## AlN(101̄0) with one NH₂ on each surface Al atom and one H on each surface N atom, surface N atom (bonded to 3 Al, and to Zn of the adsorbate; 1.8 Å below the adsorbate-free surface's top heavy atom) beside the adsorbed product of the step N-H* + ZnEt2 → N-ZnEt* + C2H6, adsorbed at an areal density of 1.08/nm²
r2SCAN+rVV10 results
remark: the product may have lower forms
N-Al bond length (min): 1.86 Å
d_max(N–Al): 1.88 Å
r(N_surf–Zn_ads): 1.97 Å